formula  case  theory  remark  log10 of the gas-surface reaction rate in s⁻¹ per free site at a reactant gas pressure of 1 Torr and 400 °C  log10 of the gas-surface reaction rate in s⁻¹ per free site at a reactant gas pressure of 1 Torr and 600 °C  log10 of the gas-surface reaction rate in s⁻¹ per free site at a reactant gas pressure of 1 Torr and 800 °C  log10 of the gas-surface reaction rate in s⁻¹ per free site at a reactant gas pressure of 1 Torr and 1000 °C  log10 of the rate constant in s⁻¹ from the adsorbed state at 400 °C  log10 of the rate constant in s⁻¹ from the adsorbed state at 600 °C
H-terminated Si(001)-(2×1) under +1.5% in-plane strain  reaction GeH4(g) + H* → GeH3* + H2(g) (exchange with a surface group; the molecule's Ge atom gives one of its own H atoms to the leaving group, and takes the surface's) at a surface Si atom, 2.44 nm² cell  transition-state theory on ωB97M-V//r²SCAN+rVV10 with a CCSD(T) cluster correction  not checked against measurements; a lower path may exist  -10.3  -6.7  -4.4  -2.8  -3.0  0.9